Task: estimate the PBE0-D3(BJ) on r²SCAN+rVV10 geometries result for the reaction Si-O + HBr → Si-Br + H-O of one molecule with one Si-O bond in amorphous SiO2 of ordinary density, built by bond switching (at one 1.6 Å bond picked as typical, with the attacked Si bonded to 4 O, and the leaving O to 2 Si at an angle of 155° to the bond) (remark: not checked against measurements; the glass is a bond-switching model).
Answer: E(pre-reaction complex) − E(empty glass) − E(free molecule) 0.45 eV

Task: estimate the r²SCAN+rVV10 result for a free-standing Hf₀.₅Zr₀.₅O₂ slab (parent phase: tetragonal P42/nmc, orientation: (101), cation layers: 5) (hkl relative to a 3.6 Å × 3.6 Å × 5.2 Å cell, alternating Hf and Zr cation planes, each surface covered with 3 NH₃ per 45 Å² cell) (remark: not checked against measurements; it may have no barrier to the lower form; only metastable).
Answer: surface stress f along the 7.16 Å cell axis (f > 0 for tension) 0.04 N/m and transverse surface stress (90° to the 7.16 Å cell axis, tensile > 0) -1.58 N/m

Task: estimate the PBE0-D3(BJ)/SMD//B3LYP-D4 result for aqueous-phase Si–H hydrolysis by H2O in the Si(SiH₃)₃-H cluster model of Si (associative reaction in pure water with 4 more waters included explicitly) (remark: this method missed its lab check).
Answer: Gibbs free energy of association of the separated reactants into the reactant complex at 25 °C 25.9 kJ/mol, free energy of activation from the separated reactants to the first transition state at 25 °C (Si–O bond formation with 2 hydrogen transfers) 113.3 kJ/mol, G(adduct intermediate) − G(separated reactants) at 25 °C 115.4 kJ/mol, G(TS2) − G(separated reactants) for Si–H cleavage with 2 H transfers at 25 °C 119.1 kJ/mol and ΔG_PC relative to isolated reactants (T = 25 °C) -10.6 kJ/mol

Q: What does r2SCAN meta-GGA give for Co substituting for Al at the Σ5 (310)[001] symmetric tilt grain boundary in L12 Al3Sc (substituting for Al 0.4 Å from the boundary plane, one solute atom per 1.06 nm²) (remark: not checked against measurements)?
A: The solute binding energy relative to a substitutional site in bulk Al₃Sc, negative if bound is -0.67 eV.

Task: estimate the DD-PBE0 on HSE06 geometries result for a N–vacancy defect pair (NP–VGa) in gallium phosphide (GaP) (charge -1, spin 1, about C3v symmetry, nucleus: P with 3 Ga at 2.34 to 2.36 Å, with the most spin, mean of 3 alike) (remark: the isotropic part lacks core polarization).
Answer: ³¹P Fermi contact hyperfine constant 220 MHz and anisotropic part of the ³¹P hyperfine tensor, (A∥ − a_iso)/2 71.5 MHz

Task: estimate the DFT-LDA result for a bilayer of WSiGeN4 (N-Si-N-W-N-Ge-N from the bottom) on WSiGeN4 (N-Ge-N-W-N-Si-N from the bottom) in AbBcBbA BcCaCcB stacking (stacking written from the bottom layer up, anion sites capitalized) (remark: not checked against measurements).
Answer: valence band edge referenced to the upper vacuum level -5.502 eV and CB edge position vs. top vacuum level -4.032 eV

Task: estimate the rev-vdW-DF2 result for the reaction MoH2Cp2* + O* → MoH2(Cp)* + cyclo[CH(O)CHCHCHCH]* on Mo(110) (remark: this method puts whole depositions too far uphill; an adsorbate's ring lies on the surface, and has nearly left its metal).
Answer: energy of reaction with all species adsorbed separately 1.33 eV

Q: What does r²SCAN+rVV10 give for the band of the symmetric Si-H stretch of SiH2 bonded to two Ge (one mode per cell) at the reacting site before the step SiH2* → SiH* + H* (bridging neighbouring atoms of two dimers in one row (Ge and Ge)) on otherwise clean Si(001)-2×1 (2.4 nm² cell) (remark: not checked against measurements)?
A: The I_IR per cell (E ⊥ surface) is 37 km/mol.